First-principles data

CuGa2AsS2 (I-4m2), Ga vacancy, in the growth that favours it most by r2SCAN with HSE06 band edges => formation energy with Fermi level at valence band top (charge -3) 4.21 eV
Cu2Al2SeS3 (C2), Cu vacancy, in the growth that favours it most by r2SCAN with HSE06 band edges => formation energy with Fermi level in mid gap -0.40 eV
CaYCuTeSe2 (Cmcm), hydrogen interstitial by r2SCAN+rVV10 with HSE06 band edges (remark: further charges may be stable) => zero phonon line (electron capture at charge 0) 0.75 eV, relaxation energy (electron capture at charge 0) 0.44 eV, mean phonon energy (electron capture at charge 0) 89 meV, classical barrier to nonradiative capture (electron capture at charge 0) 0.05 eV
Ca(OH)Cl (10-10) (P63mc), outermost layer a half layer of O2H2, subsurface CaCl, from the bulk band edges by DFT-HSE06 => electron affinity 1.48 eV
HfSnO4 (Cmmm), (010) surface, ending in O over HfSnO2 by DFT-r2SCAN => outer atoms move out from slab middle (O) 0.06 Å
InAl2P3 (Cc), indium-site tin by r2SCAN with HSE06 band edges (remark: further charges may be stable) => unpaired electrons (charge +1) 0.00, unpaired electrons (charge 0) 1
diamond cubic Si, complex of substitutional indium and the oxygen interstitial by DFT-r2SCAN => transition level above valence band (+1/0) -0.08 eV, transition level above valence band (0/-1) 0.17 eV
C5H6N3NaO7 (P21/m), (101) surface, ending in Na over H2N by r2SCAN+rVV10 => calculated gap at face 2.27 eV
CsCl-type TiCo, Co and Ti on each other's sites, charge: 0 by DFT-r2SCAN => energy to exchange two nearby atoms 2.43 eV
RhAu2Zn3 (P4/mmm), (101) surface, ending in Zn over Au by DFT-r2SCAN => tensile surface stress averaged over directions 2.2 N/m
CrZr3Se8 (R-3m) by r2SCAN+rVV10 => exfoliation energy 17.8 meV/Å², exfoliation energy 71 meV/atom, exfoliation energy from a better stacking 20.7 meV/Å², layer states at Fermi level 0.23 per eV per atom, layer work function 6.24 eV
Ca2AgBiS4 (Fmm2), calcium-on-silver antisite, at the defect's most favorable μ limit by r2SCAN with HSE06 band edges => formation energy with Fermi level in mid gap -0.09 eV
Nb2Zn3Al (R-3m), (01-12) surface, ending in half a plane of Zn over Nb by DFT-r2SCAN => outer atoms move out from slab middle (Zn) 0.02 Å
alpha-Tb2S3, hydrogen interstitial, at the defect's most favorable μ limit by r2SCAN with HSE06 band edges => formation energy with Fermi level at valence band top (charge +1) 0.09 eV, formation energy with Fermi level at valence band top (charge -1) 2.39 eV
Rb2NaAl6F21 (C2), Ba on Rb's site, in the growth that favours it most by r2SCAN with HSE06 band edges (remark: further charges may be stable; By its imaginary polar vibration the perfect crystal would distort at 0 K, and these numbers are for the undistorted form) => formation energy with Fermi level in mid gap -1.59 eV
ZnGaON (Pca21), oxygen-on-nitrogen antisite by r2SCAN with HSE06 band edges => transition level above valence band (+1/0) 2.65 eV, transition level below conduction band (+1/0) 0.03 eV